Calculated properties

| Formula | Symmetry | Theory | Interband imaginary permittivity ε″ at 3 eV | Interband imaginary permittivity ε″ at 5 eV |
|---|---|---|---|---|
| ZrCuSiAs | P4/nmm | r2SCAN meta-GGA | 14 | 13 |